DFT results

ωB97M-V/SMD//B3LYP-D4 predicts that HBr attack on an InCl2(H2O)-AsH2 cluster representing InAs with In–As bond rupture in aqueous medium (reactants plus 3 explicit H2O, preformed etchant complex conc. 1 M, incoming group attaches to the metal first) (remark: this method missed its lab check; the change with temperature is unreliable; the metal has fewer neighbors than in many solids, so may react far more easily than its film; the metal may hold too few waters; ωB97M-V's barriers on metals are below measured ones) has a Gibbs energy barrier at 80 °C (largest rise from the reactants or any minimum reached first) of 51.1 kJ/mol and a log10 of the Eyring rate per bond in s⁻¹ (80 °C, 1 mol/L of preassociated etchant) of 5.3.
r2SCAN-D4/SMD//B3LYP-D4 predicts that the aqueous cleavage of the In-As bond of InCl2(H2O)-AsH2 (a cluster model of InAs) by HF (3 further explicit waters, etchant at 1 mol/L, a path on which the metal first binds the new group) (remark: this method missed its lab check; the metal has fewer neighbors than in many solids, so may react far more easily than its film; the metal may hold too few waters; ωB97M-V's barriers on metals are below measured ones) has a Gibbs energy barrier at 25 °C (largest rise from the reactants or any minimum reached first) of 55.7 kJ/mol and a log10 of the Eyring rate per bond in s⁻¹ (25 °C, 1 mol/L of etchant) of 3.0.
r2SCAN gives one H atom captured by the Ni monovacancy in cubic Ni3Si (Pm-3m) (nearest neighbors of H: 5 Ni) a Bader charge of H of -0.19 e and a Bader volume of H of 3.2 Å³.
ωB97M-V//ωB97X-D3(BJ) predicts that gaseous ReO2Br⁻ (anion of: bromodioxorhenium) has a ground-state spin multiplicity of 2.